## amorphous SiO2 of low density, one HF molecule, at one cell's bottleneck, in a ring of 13 Si and 13 O atoms, centred 2.92 Å from the nearest atom of the undisturbed glass, closest contact H to O 2.60 Å
r²SCAN+rVV10 results
remark: not checked against measurements; the glass is a bond-switching model; a lower path may be missing
barrier to permeation (highest point of the easiest path through the glass, relative to the free gas): -0.23 eV
barrier to diffusion (highest point of the easiest path through the glass, relative to the lowest site): 0.31 eV
zero-point correction to the barrier to permeation: 0.02 eV

## a-SiN:H with 20 at.% H (Si₄₄N₆₂H₂₆ model), one Xe atom
PBE0-D3(BJ) on r²SCAN+rVV10 geometries results
remark: not checked against measurements; the glass is a bond-switching model
barrier to permeation (highest point of the easiest path through the glass, relative to the free gas, median over 5 cells): 5.40 eV

## a-SiOC (9 at.% C, H-free, Si₄₂C₁₀O₆₄ supercell), one He atom, at one supercell's bottleneck, ringed by 9 Si and 9 O atoms and centred 2.43 Å from the nearest atom of the empty host, with a closest He–O contact of 2.46 Å
rev-vdW-DF2 on r²SCAN+rVV10 geometries results
remark: not checked against measurements; the glass is a bond-switching model
barrier to permeation (highest point of the easiest path through the glass, relative to the free gas): 0.08 eV
barrier to diffusion (highest point of the easiest path through the glass, relative to the lowest site): 0.14 eV

## Si₃₆F₈O₆₈ model of FSG (SiOF) containing 7 atom % F, one N2 molecule, at one supercell's bottleneck, ringed by 7 Si and 7 O atoms and centred 2.2 Å from the nearest atom of the empty host, with a closest N–O contact of 2.55 Å
r²SCAN+rVV10 results
remark: not checked against measurements; the glass is a bond-switching model
barrier to permeation (highest point of the easiest path through the glass, relative to the free gas): 0.66 eV
barrier to diffusion (highest point of the easiest path through the glass, relative to the lowest site): 0.97 eV
zero-point correction to the barrier to permeation: 0.05 eV